Crystal	Space group	System	Method	Result
NH$_4$At	P$\bar{4}$3m, #215	-	r2SCAN+D3(BJ)	cell volume per atom 14.1 Å³ per atom
Pt$_7$AlGe$_2$	I4/mmm, #139	tin atom occupying a germanium lattice site (Sn$_{\mathrm{Ge}}$), 1 out of 6	r2SCAN meta-GGA	DOS within ~0.4 eV of E$_F$ 0.388 states/eV per atom
CeNi2As2	P4/nmm	(100) surface, 8.3 Å film	MACE-MPA-0 (machine-learned potential)	surface energy per unit area 0.90 J/m²
Ta$_3$WSe$_8$	Cm, #8	isolated sheet, N = 2 layers	rVV10	work function Φ 5.44 eV